NaLiAg₂Sr₂S₄ (Cm) by r²SCAN => mean interatomic distance between lithium and its 4 nearest neighbouring atoms 2.593 Å, mean interatomic distance between silver and its 4 nearest neighbouring atoms 2.643 Å